Computed values

DD-RSH-CAM predicts that As1 F6 H2 Li1 O1 [Imma, no. 74] has a calculated widest gap in the density of states around EF of 11.82 eV and a calculated energy gap between occupied and unoccupied states of 11.82 eV.